Crystal  Functional  Dipole moment μ [D]  E_HOMO [eV]  Theoretical HOMO–LUMO gap [eV]  Zero-point vibrational energy (ZPVE) [kJ/mol]  Standard molar entropy S°_m(298 K) [J/(mol K)]  ω of the strongest IR band (harmonic) [1/cm]
gaseous Bi(CF3)Cl2  PBE0-D3(BJ)  3.65  -8.31  5.89  40.7  411  1115